When N on O's site in amorphous InGaZnO4 (cooled at 270 K/ps) (Fermi level at the conduction band minimum, against ½N2 and ½O2) is calculated with HSE06 hybrid DFT (remark: a learned potential made the glass; not checked against measurements, and a related check on crystals missed), the standard deviation of the defect formation energy across sites (q = +1) is 0.47 eV and the standard deviation of the defect formation energy across sites (q = -1) is 0.34 eV.